## interstitial hydrogen close to the interface of nitridated SiO2 on the polar faces of 4H-SiC, defect 1.9 Å deep in amorphous SiO2 from interface no. 1, nitridated SiO2 on the Si face of (0001) 4H-SiC, bonding to 1 N at net charge +1 and 1 Si at -1
HISS results
remark: one site in one model; a metastable level in HSE06; the same calculation in HSE06 missed its lab check
(0/-1) charge transition level above the VBM of 4H-SiC: 1.01 eV

## O-vacancy defect near the Al2O3–4H-SiC(0001) interface, amorphous Al2O3 on 4H-SiC(000-1) (C face), interface no. 2, 3.1 Å from the interface into the Al2O3, site with 3 Al nearest neighbours
HISS results
remark: one site in one model; a lower structure may be missing; the same calculation in HSE06 missed its lab check
(+2/+1) charge transition level above the VBM of 4H-SiC: 1.34 eV